Simulation summary

Calculations on Co₇Al in Fm3̄m ((001) biaxial strain, ε = +1.6%) with SCAN yield an average DOS within approximately ±0.2 eV of the Fermi level of 0.621 states/eV per atom, a spin polarisation of the electronic states near the Fermi level of -40.60 % and a maximum atom-resolved spin moment of 1.670 μB. Calculations on body-centered cubic argon with mTASK (remark: doubtful) yield a hole effective mass (harmonic mean over directions) of 5.764 m₀. Calculations on In₂O₂Te in I4/mmm with HSE12 yield an average DOS within approximately ±0.2 eV of the Fermi level of 0.137 states/eV per atom. With r2SCAN meta-GGA, we obtain for Ir (iridium) (+1.5% [110]/[001] shear strain) an average DOS within approximately ±0.2 eV of the Fermi level of 0.896 states/eV per atom, a ⟨v_F⟩ of 8.000 10⁵ m/s, a strain energy of 2.770 meV/atom and a shear stress τ of 4.179 GPa. Calculations on CuZn₂P₂O₈ in P1̄ ((100) biaxial strain, ε = -1.2%) with MACE-MPA-0 (machine-learned potential) yield a volume of 11.5 Å³/atom. Calculations on Ni₂RuAl₄ in R3m with DFT-LDA (remark: doubtful: the average over energy may be far from the value at the Fermi level itself, and can even change the other way) yield an average DOS within approximately ±0.2 eV of the Fermi level of 0.685 states/eV per atom. With optB88-vdW, we obtain for La₂SbO₂ in I4/mmm an average DOS within approximately ±0.2 eV of the Fermi level of 0.179 states/eV per atom. Calculations on AgAuIn4 in Ama2 with MACE-MPA-0 (machine-learned potential) (remark: doubtful: the cells may differ in a second way, such as a distortion that only some of them made, so their differences needn't come from the stated change) yield a ΔE relative to the P6̄m2 configuration of -14.75 meV/atom. Calculations on MgCd₅O₆ in P31m with M05-2X yield a calculated direct band gap of 4.494 eV. Calculations on POBr3 in Aem2 with HSE06+D3 yield a m_e* of 1.76 m₀. With MACE-MPA-0 (machine-learned potential), we obtain for Rh5Co in P4/mmm (-2% uniaxial strain along [001]) a strain energy of 4.467 meV/atom and a uniaxial tensile stress (negative in compression) of -5.138 GPa. Calculations on Ru2Co3Si10 in R-3m (at 5 GPa) with MACE-MPA-0 (machine-learned potential) yield a volume of 13.5 Å³/atom.